Simulation summary

* gas-phase reaction RuCl3 → RuCl2 + Cl: a collision-limit estimate on CCSD(T)//PBE0-D3(BJ) with Lindemann falloff (remark: not checked against measurements; the program warned about an electronic state; spin-orbit coupling is treated only roughly) log10(k_max / s⁻¹) at 300 °C in 100 Pa N₂, with k_max an upper bound on the rate constant -8.0